Computed values

Q: What does r2SCAN+rVV10 with HSE06 band edges give for tetragonal YSi2(101) deposited on scheelite-type HfGeO4(103) (remark: this method failed a lab check: a barrier's change between two metals on one substrate)?
A: The electron injection barrier is 2.10 eV and the hole injection barrier is 4.15 eV.

When Cu on ZnO is measured, the Schottky barrier for electrons is 0.45 eV (300 K, n-type).
Task: estimate the r2SCAN+rVV10 with HSE06 band edges result for fcc Cu(111) deposited on hexagonal ZnO(0001)A (remark: this method failed a lab check: a barrier's change between two metals on one substrate).
Answer: electron injection barrier 0.432 eV and hole injection barrier 2.09 eV